DFT results

Zr2CN (P63/mmc) was studied in DFT-r2SCAN, where its crystal density equals 6.70 g/cm^3, its energy relative to the most stable decomposition products equals 287 meV/atom, its E_coh per atom equals 7.19 eV atom⁻¹ and its total DOS at the Fermi energy equals 0.35 per eV per atom.
monoclinic Rh3Re2Ta (P2/c) was studied in DFT-r2SCAN, where its average volume per atom equals 14.5 Å3/atom.
Within DFT-r2SCAN, triclinic TaLaSrO4F2 (P-1) is found to have an incompressibility of 111 GPa.
Within DFT-r2SCAN, the (20-1) facet of monoclinic Sn2Ba5O9 (C2) is found to have a surface energy per unit area of 0.61 J m-2.
Within DFT-r2SCAN, rhombohedral Ga3Pt4Ge4 (R-3m) is found to have an average volume per atom of 17.4 Å3/atom.
monoclinic Mg3S3Cl4 (Cm) was studied in DFT-r2SCAN, where its crystal density equals 2.24 g/cm^3, its energy relative to the most stable decomposition products equals 109 meV/atom and its E_coh per atom equals 3.44 eV atom⁻¹.
Within DFT-r2SCAN, monoclinic CaGeO3 (calcium metagermanate) (C2/c) is found to have an elastic shear modulus of 41 GPa and a tensile modulus of 108 GPa. As measured, CaGeO3 (perovskite, Pnma) has a shear modulus of 109 GPa (isotropic aggregate).
The (100) facet of Ti2LiO4 spinel was studied in DFT-r2SCAN (remark: on (100), S next to Li and Ti, H to O), where its r2SCAN energy of H2S fragments coadsorbed on neighboring sites equals -1.11 eV.
The (11-2) facet of monoclinic CdHgAgTe3 (C2/m) was studied in DFT-r2SCAN, where its surface energy per unit area equals 0.14 J m-2.
CuGaSiTe4 (I-4) was studied in r²SCAN+rVV10, where its E_form equals -0.21 eV atom⁻¹.
Within DFT-r2SCAN, VMoC (Pna21) is found to have a net magnetization of 0.00 μB/atom.
Within DFT-r2SCAN, orthorhombic MoTaZr4C2N2 (Pmma) is found to have a crystal density of 8.46 g/cm^3, an energy relative to the most stable decomposition products of 70 meV/atom, an E_coh per atom of 7.31 eV atom⁻¹ and a total DOS at the Fermi energy of 0.29 per eV per atom.